First-principles data

A complex of an Al vacancy defect and a Cl atom occupying an O lattice site (VAl–ClO) in sapphire (Al₂O₃) (charge +1, spin 1/2, about C1 symmetry, nucleus: Al with 6 O at 1.82 to 2.01 Å, 1.88 Å from the atom with the most spin) was studied in HSE06 hybrid DFT (remark: the ground state is unsure), where its e²qQ/h of ²⁷Al equals -2.71 MHz, its quadrupole asymmetry parameter equals 0.82, its site spin magnetisation (Voronoi-cell integration) equals -0.002 electrons, its atomic s spin population ρs (PAW sphere) equals -0.002 electrons, its PAW-sphere p spin population of the atom equals -0.002 electrons and its integrated d spin density inside the atomic PAW sphere equals 0.001 electrons.